Al$_2$MgGeN$_4$ (#82) | PBEsol | lowest zone-center optical phonon frequency (negative if imaginary) 267.6 cm⁻¹ | average high-frequency dielectric constant 4.904 | average lattice thermal conductivity at room temperature 81.84 W/(m K) | in-plane (⊥ c) lattice thermal conductivity at room temperature 83.85 W/(m K) | c-axis lattice thermal conductivity at room temperature 77.82 W/(m K) | Tr(κ$_L$)/3 at room temperature with zero isotopic mass variance 92.58 W/(m K)
CuAu-ordered In$_{0.5}$Ga$_{0.5}$P | PET-OMAD-S (machine-learned potential) | Hill shear modulus 34.55 GPa | polycrystalline Young's modulus (Hill) 89.13 GPa | highest Gamma-point phonon wavenumber of the calculated cell 334.4 cm⁻¹ | ΔH$_{mix}$ relative to InP (F$\bar{4}$3m) and GaP (F$\bar{4}$3m) 21.75 meV per atom | polycrystalline Poisson's ratio ν (Hill average) 0.290 | longitudinal wave velocity of the polycrystalline aggregate 5.086 km/s